At the SevenNet-l3i5 (machine-learned potential) level, In₄Sb₃P (Cm) (remark: without LO-TO splitting) shows a highest Γ-point phonon frequency of 282 cm-1.
According to OFR2, TiSc₄C₄ (I4/m) (remark: doubtful: it includes the strain energy of another functional's geometry) has an E_f of -0.59 eV per atom.
According to r2SCAN, Bi₂CdCaCs₂ (P4̄m2) has a me* of 0.11 m₀.
According to r2SCAN, InZn₂PN₄ (Pmn2₁) has a static dielectric constant κ of 10.8.
According to HSE06, TaZrSi (I4/mmm) (under +3% shear between [001] and [100]) has an average DOS within approximately ±0.2 eV of the Fermi level of 0.350 states/eV per atom, a ΔE vs. the undeformed cell of 5.042 meV/atom and a shear stress of 2.970 GPa.
At the LDA level, SnIn₂CdO₆ (R3) (+1.5% axial strain in the [11̄00] direction) shows a mean atomic volume of 12.6 Å³ per atom.
According to HSE06, InBa₂ (I4/mcm) has an elastic constant C33 of 32.67 GPa, an elastic constant C44 of 8.11 GPa, a Poisson's ratio from the Hill-averaged bulk and shear moduli of 0.276, a longitudinal wave speed cL in a polycrystal of 2.536 km s⁻¹, a polycrystalline transverse sound velocity of 1.411 km s⁻¹ and a Debye temperature ΘD from the average sound velocity of 127.4 K.
At the MACE-MPA-0 (machine-learned potential) level, NbLaBa₂O₆ (I4/m) shows an E_f of -3.13 eV per atom.
At the PET-MAD-S 1.6 (machine-learned potential) level, ZnIn3PTe3Se (P1) shows a B0 of 33 GPa.
According to SevenNet-l3i5 (machine-learned potential), NiAsS (Pmn2₁) has a Voigt–Reuss–Hill shear modulus of 32.86 GPa, a modulus of elasticity (Hill average) of 88.52 GPa, a Poisson's ratio from the Hill-averaged bulk and shear moduli of 0.347, a longitudinal wave speed cL in a polycrystal of 4.937 km s⁻¹, a polycrystalline transverse sound velocity of 2.389 km s⁻¹ and a Debye temperature ΘD from the average sound velocity of 317.7 K.
According to LDA, CsCl-type FeSi ((110) in-plane biaxial strain of -1%) has a calculated E_gap of 0.00 eV. As measured, FeSi (cubic) has a band gap of 0.06 eV (approximate, at or below 100 K; gap disappears on warming).
According to r2SCAN, Zn₄HgTe₄S (I4̄) has an E_f of -0.54 eV per atom.